Computed values

revPBE run on Ti2GaC MAX phase (P63/mmc), B substituting for C, 25% B finished: mean density of states in a window of roughly ±0.4 eV centred on EF = 0.457 states/eV per atom
PBE run on hexagonal Pt2 Si3 (P63/mmc, No. 194) finished: mean density of states in a window of roughly ±0.4 eV centred on EF = 0.304 states/eV per atom
PBEsol run on rock-salt europium monosulfide finished: mean density of states in a window of roughly ±0.4 eV centred on EF = 0.853 states/eV per atom, near-EF spin polarization = 80.97 %, max. atomic spin moment ms = 6.741 μ_B
r²SCAN+D3(BJ) run on NbWSe3Te (P3m1), Bi substituting for Nb, 1 in 4 (remark: doubtful) finished: mean density of states in a window of roughly ±0.4 eV centred on EF = 0.252 states/eV per atom
vdW-DF run on monoclinic Re1 S2 Se2 W1 (Pm, No. 6) finished: mean density of states in a window of roughly ±0.4 eV centred on EF = 0.396 states/eV per atom
PBEsol run on hexagonal Ag5 Au3 (P-6m2, No. 187), Va_Ag^{0} (site 2 of 3), 24-atom simulation cell finished: mean density of states in a window of roughly ±0.4 eV centred on EF = 0.286 states/eV per atom
AM05 run on Ni8TiGeSi6 (R3) finished: mean density of states in a window of roughly ±0.4 eV centred on EF = 0.471 states/eV per atom, ΔH_mix relative to Ni4GeSi3 (R3) and Ni4TiSi3 (R3) = -20.21 meV per atom
rev-vdW-DF2 run on monoclinic S3 Se1 Sn1 Ta1 (Pm, No. 6), Sb_Sn, 1/4 substitution finished: mean density of states in a window of roughly ±0.4 eV centred on EF = 0.280 states/eV per atom
r2SCAN run on monoclinic ordered Zr0.5Ti0.5Si2 (P21/m, No. 11), Ta_Zr, 1/4 substitution finished: mean density of states in a window of roughly ±0.4 eV centred on EF = 0.285 states/eV per atom
PBE run on trigonal ordered Sn0.375Si0.125Ge0.5 (P3m1, No. 156), Va_Sn^{0} (site 1 of 3), 32-atom simulation cell finished: mean density of states in a window of roughly ±0.4 eV centred on EF = 0.246 states/eV per atom
BLYP run on Ba2TiRuO6 (Fm-3m) finished: mean density of states in a window of roughly ±0.4 eV centred on EF = 0.311 states/eV per atom, near-EF spin polarization = -46.57 %, max. atomic spin moment ms = 1.235 μ_B
PBE run on HfTiSi2 (P21/m), Al substituting for Si (next to 4 Hf, 2 Si and 3 Ti), 12.5% Al finished: mean density of states in a window of roughly ±0.4 eV centred on EF = 0.409 states/eV per atom